* VCo2N3 (Cmc2_1, #36): r2SCAN meta-GGA net magnetic moment 0.0 μB per atom
* Zr3GeO8 (I-42m, #121): GGA-PBE net magnetic moment 0.0 μB per atom
* BiU2N2 (I4/mmm): r2SCAN meta-GGA net magnetic moment 0.6 μB per atom
* CoAgCl4 (P-1, #2): r2SCAN+rVV10 net magnetic moment 0.0 μB per atom
* SnPdScLi (F-43m, #216): HSE06 hybrid DFT net magnetic moment 0.0 μB per atom
* BaTeO4 (C2/c): r2SCAN meta-GGA net magnetic moment 0.0 μB per atom
* Be2MgH6 (P1, #1): r2SCAN meta-GGA net magnetic moment 0.0 μB per atom
* HgCa2O3 (Amm2, #38): r2SCAN meta-GGA net magnetic moment 0.0 μB per atom
* SnMgLi2 (F-43m, #216): r2SCAN meta-GGA net magnetic moment 0.0 μB per atom
* La2NiAu (P21/m): r2SCAN meta-GGA net magnetic moment 0.0 μB per atom
* ordered W0.5Mo0.5F3 (P2_1/c, #14): r2SCAN+U net magnetic moment 0.0 μB per atom
* Y2AgGa3 (P3m1): r2SCAN meta-GGA net magnetic moment 0.0 μB per atom